| crystal | symmetry | case | functional | average volume per atom [Å3/atom] |
|---|---|---|---|---|
| Hf2ZrSe3Te3 | P3m1 | - | r2SCAN+rVV10 | 28.0 |
| Y2C3N6 | C2/m | +1% uniaxial strain along [010] | SevenNet-l3i5 (machine-learned potential) | 13.2 |
| VTi5C6 | C2/m | - | MACE-MPA-0 (machine-learned potential) | 9.9 |
| Pb4CdS5 | I4/mmm | - | PET-OMAD-S (machine-learned potential) | 24.7 |